Simulation summary

[DFT (PBEsol)] hafnium niobium carbide Hf₄NbC₅ in R3̄m: net magnetic moment μ = 0.00 μ_B/atom
[HSE06 hybrid DFT] Ag₁₆TiGe₇O₂₄ in P1: net magnetic moment μ = 0.00 μ_B/atom